1. Si, Cu<sub>i</sub>–Zn<sub>Si</sub> pair, charge +1, spin 1, about C3v symmetry, nucleus: Si with 4 Si at 2.35 Å, 3.83 Å from the atom with the most spin, mean of 3 alike: HSE (remark: the ground state is unsure; probably depends on the cell's size) net unpaired spin inside the atomic Voronoi polyhedron 0.032 electrons, s-projected spin magnetization within the atom's PAW sphere 0.001 electrons, atomic p spin population ρ<sub>p</sub> (PAW sphere) 0.015 electrons, d-orbital spin population in the atom's PAW sphere 0.001 electrons